Simulation summary

PbIn2PaCl8 (P2/m)
functional: r2SCAN+rVV10
E_form: -1.59 eV atom⁻¹

C7H7FN2S (P21/c)
functional: r2SCAN+rVV10
E_form: -0.18 eV atom⁻¹